Calculated properties

According to transition-state theory on r2SCAN+rVV10, the reaction [C4H10O3P]* + Ru(chd)(CO)3 → [C4H10O3P]Ru(chd)(CO)2* + CO (Ru(chd)(CO)3 = tricarbonyl(1,3-cyclohexadiene)ruthenium) at a full inhibitor layer of butylphosphonic acid (bound by BuPO3H2 → PC4H10O3* + ½ H2; 5.6 per nm²), less one molecule per cell, on bare TiN(100) slab (lateral cell area 1.78 nm², under 10 Pa of gas) (remark: not checked against measurements; from a constrained structure, not a true saddle; the final products' energy is unknown; with estimated vibrations) has a log10 of the site-normalized net reaction rate in s⁻¹ at 150 °C, with competing channels neglected of -48.2, a log10 of the site-normalized net reaction rate in s⁻¹ at 250 °C, with competing channels neglected of -39.5 and a log10 of the site-normalized net reaction rate in s⁻¹ at 350 °C, with competing channels neglected of -33.6. According to transition-state theory on rev-vdW-DF2//r2SCAN+rVV10, the reaction [C3H8Si]H* + RuO4 → [C3H8Si]ORuO2(OH)* at a full inhibitor layer of (dimethylamino)trimethylsilane (bound by SiMe3(NMe2) + H* → SiC3H9* + C2H7N; 0.7 per nm²) on methylated amorphous SiO2 with 2.8 × 10¹⁴ Si-CH3/cm² and 1.4 × 10¹⁴ OH/cm² (SiOCH model) (lateral cell area 1.45 nm², under 10 Pa of gas) (remark: not checked against measurements; an unconfirmed saddle; one patch of a glass that a learned potential made; the product can fall back, so it assumes a further step that takes 1 s; the slab may have a lower form; with estimated vibrations) has a log10 of the site-normalized net reaction rate in s⁻¹ at 150 °C, with competing channels neglected of -9.1, a log10 of the site-normalized net reaction rate in s⁻¹ at 250 °C, with competing channels neglected of -8.5 and a log10 of the site-normalized net reaction rate in s⁻¹ at 350 °C, with competing channels neglected of -9.2. According to transition-state theory on optB88-vdW//r2SCAN+rVV10, the reaction N-H* + Hf(NMe2)4 → N-Hf(NMe2)3* + HNMe2 (Hf(NMe2)4 = tetrakis(dimethylamido)hafnium) on β-Si3N4(0001) with 6.0 OH and 6.0 NH per nm² (1.50 nm² cell, gas at 10 Pa) (remark: r2SCAN+rVV10 missed its lab check on sticking probabilities; an upper limit; from a constrained structure, not a true saddle; other bonds change too; the final products' energy is unknown; the product isn't quite the equation's; the slab has a lower form; with estimated vibrations) has a log10 of the site-normalized net reaction rate in s⁻¹ at 150 °C, with competing channels neglected of 2.2, a log10 of the site-normalized net reaction rate in s⁻¹ at 250 °C, with competing channels neglected of 1.3, a log10 of the site-normalized net reaction rate in s⁻¹ at 350 °C, with competing channels neglected of 0.6 and a log10 of the site-normalized net reaction rate in s⁻¹ at 450 °C, with competing channels neglected of 0.2. At the transition-state theory on optB88-vdW//r2SCAN+rVV10 level, the reaction [C4H10O3P]H* + HfCl4 → [C4H10O3P]HfCl3* + HCl at a full inhibitor layer of butylphosphonic acid (bound by BuPO3H2 + OH* → PC4H10O3* + H2O; 4.5 per nm²), less one molecule per cell, on monoclinic ZrO2(-111), hydroxylated (4.5 bridging OH per nm²) (lateral cell area 1.33 nm², under 10 Pa of gas) (remark: not checked against measurements; a chelated product may be lower; an unconfirmed saddle; the reference layer relaxed to a lower form; with estimated vibrations) shows a log10 of the site-normalized net reaction rate in s⁻¹ at 150 °C, with competing channels neglected of 1.5, a log10 of the site-normalized net reaction rate in s⁻¹ at 250 °C, with competing channels neglected of 1.1 and a log10 of the site-normalized net reaction rate in s⁻¹ at 350 °C, with competing channels neglected of 0.9. According to transition-state theory on optB88-vdW//r2SCAN+rVV10, the reaction HfCl4 → HfCl3* + Cl* at a full inhibitor layer of 1-hexene (bound by BuCHCH2 → C6H11* + ½ H2; 3.4 per nm²), less one molecule per cell, on clean tungsten (110) surface (lateral cell area 1.48 nm², under 10 Pa of gas) (remark: not checked against measurements; from a constrained structure, not a true saddle; the inhibitors move aside, over an unknown barrier; the product can fall back, so it assumes a further step that takes 1 s; the top may be a constrained point on the way into the layer; with estimated vibrations) has a log10 of the site-normalized net reaction rate in s⁻¹ at 150 °C, with competing channels neglected of 2.1, a log10 of the site-normalized net reaction rate in s⁻¹ at 250 °C, with competing channels neglected of -1.0 and a log10 of the site-normalized net reaction rate in s⁻¹ at 350 °C, with competing channels neglected of -3.0. According to transition-state theory on optB88-vdW//r2SCAN+rVV10, the reaction Hf(NEtMe)4 → C12H31HfN4* + H* (by C-H scission; Hf(NEtMe)4 = tetrakis(ethylmethylamido)hafnium) at a full inhibitor layer of (dimethylamino)trimethylsilane (bound by SiMe3(NMe2) → SiC5H14N* + ½ H2; 1.9 per nm²) on clean ruthenium (0001) surface (lateral cell area 1.57 nm², under 10 Pa of gas) (remark: not checked against measurements; an unconfirmed saddle; assumes that the H is carried off; the inhibitors move aside, over an unknown barrier; with estimated vibrations) has a log10 of the site-normalized net reaction rate in s⁻¹ at 150 °C, with competing channels neglected of -3.9, a log10 of the site-normalized net reaction rate in s⁻¹ at 250 °C, with competing channels neglected of -4.5 and a log10 of the site-normalized net reaction rate in s⁻¹ at 350 °C, with competing channels neglected of -4.8. At the transition-state theory on r2SCAN+rVV10 level, the reaction O-H* + MoOCl4 → O-MoOCl3* + HCl at a full inhibitor layer of aniline (bound by aniline + OH* → C6H6N* + H2O; 4.5 per nm²), less one molecule per cell, on amorphous Al2O3 with 7.2×10¹⁴ OH/cm² (lateral cell area 1.11 nm², under 10 Pa of gas) (remark: not checked against measurements; from a constrained structure, not a true saddle; one patch of a glass that a learned potential made; the slab has a lower form; the true top may be higher; with estimated vibrations) shows a log10 of the site-normalized net reaction rate in s⁻¹ at 250 °C, with competing channels neglected of -6.9, a log10 of the site-normalized net reaction rate in s⁻¹ at 400 °C, with competing channels neglected of -5.5 and a log10 of the site-normalized net reaction rate in s⁻¹ at 550 °C, with competing channels neglected of -4.5. At the transition-state theory on ωB97M-V//r2SCAN+rVV10 level, the reaction C2H5O* + H2 → EtOH + H* at a full inhibitor layer of ethanol (bound by EtOH + OH* → C2H5O* + H2O; 5.9 per nm²) on amorphous HfO2 with 6.7×10¹⁴ OH/cm² (lateral cell area 1.19 nm², under 10 Pa of gas) (remark: r2SCAN+rVV10 missed its lab check on layers' densities and losses; one patch of a glass that a learned potential made; the reference surface relaxed to a lower form) shows a log10 of the site-normalized net reaction rate in s⁻¹ at 150 °C, with competing channels neglected of -12.1, a log10 of the site-normalized net reaction rate in s⁻¹ at 250 °C, with competing channels neglected of -8.7, a log10 of the site-normalized net reaction rate in s⁻¹ at 350 °C, with competing channels neglected of -6.8 and a log10 of the site-normalized net reaction rate in s⁻¹ at 450 °C, with competing channels neglected of -5.5. At the transition-state theory on optB88-vdW//r2SCAN+rVV10 level, the reaction C4H9S* + H2O → BuSH + OH* at a full inhibitor layer of butanethiol (bound by BuSH + OH* → C4H9S* + H2O; 2.7 per nm²) on amorphous TiO2 with 4.1 OH per nm² (1.46 nm² cell, gas at 10 Pa) (remark: r2SCAN+rVV10 missed its lab check on layers' densities and losses; one patch of a glass that a learned potential made; the loss may only thin the layer) shows a log10 of the site-normalized net reaction rate in s⁻¹ at 150 °C, with competing channels neglected of 3.1, a log10 of the site-normalized net reaction rate in s⁻¹ at 250 °C, with competing channels neglected of 2.9, a log10 of the site-normalized net reaction rate in s⁻¹ at 350 °C, with competing channels neglected of 2.7 and a log10 of the site-normalized net reaction rate in s⁻¹ at 450 °C, with competing channels neglected of 2.5. According to transition-state theory on rev-vdW-DF2//r2SCAN+rVV10, the reaction GaCl3 → Ga* + Cl* + Cl* + Cl* (in which further bonds part too) on clean molybdenum (110) surface (lateral cell area 1.12 nm², under 10 Pa of gas) (remark: this method missed its lab check on sticking probabilities; a lower, reacted state exists; an upper limit; no saddle was found; other bonds change too) has a log10 of the site-normalized net reaction rate in s⁻¹ at 150 °C, with competing channels neglected of 4.3, a log10 of the site-normalized net reaction rate in s⁻¹ at 250 °C, with competing channels neglected of 4.2, a log10 of the site-normalized net reaction rate in s⁻¹ at 350 °C, with competing channels neglected of 4.2 and a log10 of the site-normalized net reaction rate in s⁻¹ at 450 °C, with competing channels neglected of 4.2. At the transition-state theory on optB88-vdW//r2SCAN+rVV10 level, the reaction C4H4N* + H2 → pyrrole + H* at a full inhibitor layer of pyrrole (bound by pyrrole → C4H4N* + ½ H2; 4.0 per nm²) on bare Cu(111) (1.48 nm² cell, gas at 10 Pa) (remark: r2SCAN+rVV10 missed its lab check on layers' densities and losses; the loss may only thin the layer) shows a log10 of the site-normalized net reaction rate in s⁻¹ at 150 °C, with competing channels neglected of -7.7, a log10 of the site-normalized net reaction rate in s⁻¹ at 250 °C, with competing channels neglected of -5.7, a log10 of the site-normalized net reaction rate in s⁻¹ at 350 °C, with competing channels neglected of -4.4 and a log10 of the site-normalized net reaction rate in s⁻¹ at 450 °C, with competing channels neglected of -3.4. At the transition-state theory on r2SCAN+rVV10 level, the reaction Ru(EtCp)2 → Ru(EtCp)* + EtCp* (Ru(EtCp)2 = bis(ethylcyclopentadienyl)ruthenium) at a full inhibitor layer of butanethiol (bound by BuSH → C4H9S* + ½ H2; 6.1 per nm²), less one molecule per cell, on bare Co(0001) (1.47 nm² cell, gas at 10 Pa) (remark: not checked against measurements; a structure isn't fully relaxed; a surface atom is drawn up, over an unknown barrier; an inhibitor lifts off the surface, over an unknown barrier; from a constrained structure, not a true saddle; includes a rearrangement of the surface; the final products' energy is unknown; the inhibitors move aside, over an unknown barrier; with estimated vibrations) shows a log10 of the site-normalized net reaction rate in s⁻¹ at 150 °C, with competing channels neglected of -52.9, a log10 of the site-normalized net reaction rate in s⁻¹ at 250 °C, with competing channels neglected of -43.0 and a log10 of the site-normalized net reaction rate in s⁻¹ at 350 °C, with competing channels neglected of -36.3.